| compound | symmetry | case | theory | remark | result |
|---|---|---|---|---|---|
| Ti3Se4 | C2/m | (110) surface, 16.6 Å film | GGA-PBEsol | - | electronic DOS in a window of about ±0.2 eV centered on the Fermi energy 0.850 states/eV per atom |
| tetragonal Sc₅GeS₄ | I4/m | - | optB86b-vdW | - | electronic DOS in a window of about ±0.2 eV centered on the Fermi energy 0.455 states/eV per atom |
| orthorhombic YAgSi(010) surface | Pnma | 8.3 Å thin film | r2SCAN meta-GGA | - | electronic DOS in a window of about ±0.2 eV centered on the Fermi energy 0.259 states/eV per atom |
| Au3Bi5Sb | P31m | (10-10) surface, 11.7 Å film | HSE06 hybrid DFT | - | electronic DOS in a window of about ±0.2 eV centered on the Fermi energy 0.411 states/eV per atom |
| monoclinic TlFeS₂(100) surface | C2/m | 10.1 Å thin film | r2SCAN+rVV10 | not the ground state; doubtful | electronic DOS in a window of about ±0.2 eV centered on the Fermi energy 0.835 states/eV per atom |
| rhombohedral Pt₂NiGe₄ | R-3m | - | HSE06 hybrid DFT | - | electronic DOS in a window of about ±0.2 eV centered on the Fermi energy 0.276 states/eV per atom |
| rhombohedral Sc₄Pd₂Ag | R-3m | - | r2SCAN meta-GGA | - | electronic DOS in a window of about ±0.2 eV centered on the Fermi energy 0.757 states/eV per atom |
| Y2NiZn | P4/mmm | (110) surface, 12.1 Å film | DFT-LDA | - | electronic DOS in a window of about ±0.2 eV centered on the Fermi energy 0.746 states/eV per atom |
| trigonal Zr₂Pd₃NiAl₂(11-20) surface | P3m1 | 6.3 Å thin film | r2SCAN+rVV10 | - | electronic DOS in a window of about ±0.2 eV centered on the Fermi energy 0.828 states/eV per atom |
| Sr₂Pd₂Bi₃ | - | (100) thin film, ca. 11 Å thick, in the ordered crystal's own setting, outermost Bi sites occupied by P | r2SCAN meta-GGA | doubtful | electronic DOS in a window of about ±0.2 eV centered on the Fermi energy 0.281 states/eV per atom |
| tetragonal Ti₄Fe(100) surface | I4/m | 14.1 Å thin film | MS-PBEl | - | electronic DOS in a window of about ±0.2 eV centered on the Fermi energy 1.113 states/eV per atom |
| orthorhombic V₃Mo(110) surface | Cmcm | 14.6 Å thin film | HSE06 hybrid DFT | - | electronic DOS in a window of about ±0.2 eV centered on the Fermi energy 0.902 states/eV per atom |
| cubic Ni₆In₂C(111) surface | Fm-3m | 8.6 Å thin film | HSE06 hybrid DFT | - | electronic DOS in a window of about ±0.2 eV centered on the Fermi energy 0.386 states/eV per atom |
| cubic Sn | Pa-3 | - | r2SCAN meta-GGA | - | electronic DOS in a window of about ±0.2 eV centered on the Fermi energy 0.566 states/eV per atom |
| monoclinic HfTiVSe₆ | Cm | - | r2SCAN+SOC | - | electronic DOS in a window of about ±0.2 eV centered on the Fermi energy 0.386 states/eV per atom; highest spin moment of any atom 1.482 μ_B; maximum absolute local orbital moment 0.019 μ_B |
| Pd₂AgCu₃ | - | (101) thin film, t_film ≈ 8 Å, surface ∥ parent {310}_cubic | r2SCAN meta-GGA | - | electronic DOS in a window of about ±0.2 eV centered on the Fermi energy 0.308 states/eV per atom |